First-principles data

formula; symmetry; method; formation energy referenced to the R3m phases of CdAl4As4Se and CdAl4Sb4Se [meV/atom]
CdAl4Sb2As2Se; Pm; MACE-MPA-0 (machine-learned potential); 21.53